Task: estimate the transition-state theory with Eckart tunneling on PBE0-D3(BJ)//ωB97X-D3(BJ) result for the vapor-phase conversion of Si(CH3)4 and OH into Si(CH2)(CH3)3 and H2O by an abstraction mechanism.
Answer: decadic logarithm of the reaction rate constant in cm³ per molecule per second at 100 °C in the high-pressure limit -10.2, decadic logarithm of the reaction rate constant in cm³ per molecule per second at 200 °C in the high-pressure limit -10.5, decadic logarithm of the reaction rate constant in cm³ per molecule per second at 300 °C in the high-pressure limit -10.7 and decadic logarithm of the reaction rate constant in cm³ per molecule per second at 400 °C in the high-pressure limit -10.8

Q: What does HSE06 give for polar orthorhombic HfO2 containing Zr on 75% of the cation sites in a planar arrangement, adjacent cation planes normal to the b axis being filled in turn (relaxed lattice, Zr24Hf8O64 simulation cell) (remark: not checked against measurements)?
A: The average ion-clamped dielectric constant ε∞ is 4.62.

Task: estimate the HSE06 on r2SCAN geometries result for R3m-phase InGaZnO4 doped on the In site at W/(W + In) = 11.1 at.% (1.4×10²¹ W atoms/cm³) (host crystal with unmixed Ga and Zn layers at its undoped r2SCAN lattice constants, regularly spaced neutral dopants on sites with mirror symmetry only, without spin-orbit effects) (remark: not checked against measurements; dopant states pin the Fermi level, so the carrier count is an estimate).
Answer: height of the Fermi level above the conduction band bottom 0.503 eV

Q: What does r2SCAN+rVV10 give for free-standing monolayer h-BN with a Stone-Wales defect and one adsorbed Ni atom (remark: not checked against measurements; the atom heals the defect)?
A: The permeation barrier through the sheet from the upper side, relative to the adsorption site where the atom lands is 0.86 eV and the Eb(bottom→top) through the sheet, referenced to the landing site is 1.22 eV.

Task: estimate the rev-vdW-DF2 result for HCHO adsorbed on Co(0001).
Answer: shortest C-Co distance (adsorbate C, surface Co) 2.05 Å, shortest H-Co distance (adsorbate H, surface Co) 1.79 Å, shortest O-Co distance (adsorbate O, surface Co) 2.02 Å, longest C–H bond in the adsorbed species 1.16 Å and intra-adsorbate C–O bond length 1.36 Å

Task: estimate the scalar-relativistic r2SCAN result for the Mg + Ar system (two neutral atoms in free space) (lowest state identified, spin-unrestricted SCF) (remark: spin-contaminated, so the true ground state's may differ).
Answer: net unpaired electron count at an internuclear distance of 0.4 Å 0.00 and net unpaired electron count at an internuclear distance of 0.45 Å 2

Task: estimate the DD-PBE0 + transition-state theory with r2SCAN prefactors result for an O vacancy in amorphous InGaZnO4 (mean over samples) (remark: a learned potential made the glass; not checked against measurements).
Answer: common logarithm of the defect's diffusion coefficient in cm² s⁻¹, charge state +2, 100 °C -20.2, common logarithm of the defect's diffusion coefficient in cm² s⁻¹, charge state +2, 200 °C -16.2, common logarithm of the defect's diffusion coefficient in cm² s⁻¹, charge state +2, 300 °C -13.6 and common logarithm of the defect's diffusion coefficient in cm² s⁻¹, charge state +2, 400 °C -11.8

Task: estimate the HSE06 on r2SCAN geometries result for a Zn atom (neighbours O at 1.89, 1.90, 1.98 and 2.37 Å; nearest metal Zn at 2.81 Å; 2.37 Å from the defect) at interstitial H (charge +1; as a hydroxyl; nearest metals Zn at 2.4 Å, Zn at 2.6 Å, In at 2.6 Å, In at 2.8 Å and In at 3.0 Å) in a-InZnO (In:Zn = 1:1) (remark: such values missed their lab check; a learned potential made the glass).
Answer: nuclear quadrupole coupling constant C_Q of ⁶⁷Zn 39.7 MHz and EFG asymmetry parameter η 0.45